DFT results

near-interfacial V_O in an amorphous La2O3/HfO2 bilayer, both layers amorphous, 0.5 Å into the amorphous HfO2 from interface 1, total charge 0, reaction: the O vacancy + H2 → 2 H on its cations | HSE06 (remark: one path at one site in one model; may include a change elsewhere in the stack; a lower spin state wasn't relaxed; not checked against measurements) | transition-state energy, ETS, with the bare neutral site and H2 in the gas phase as the energy zero 1.80 eV
V_O close to an interface of Si(001)/SiO2/La-doped HfO2, 4.8 Å into the amorphous HfO2 from interface 2, the first interface of SiO2 with HfO2, total charge 0, reaction: the O vacancy + H2 → 2 H on its cations | r2SCAN (remark: one path at one site in one model; not checked against measurements) | transition-state energy, ETS, with the bare neutral site and H2 in the gas phase as the energy zero 0.26 eV | formation energy of the final state from the neutral site and gas-phase H2 -2.04 eV